BeO (P63mc, #186), wurtzite structure, in tension along [2-1-10], other stresses relaxed by r2SCAN meta-GGA (remark: on a k-mesh that may miss the band edges) -> calculated band gap (at 0% tensile strain) 8.53 eV, calculated band gap (at 1% tensile strain) 8.44 eV, calculated band gap (at 2.5% tensile strain) 8.32 eV, calculated band gap (at 5% tensile strain) 8.11 eV, calculated band gap (at 7.5% tensile strain) 7.90 eV, calculated band gap (at 10% tensile strain) 7.69 eV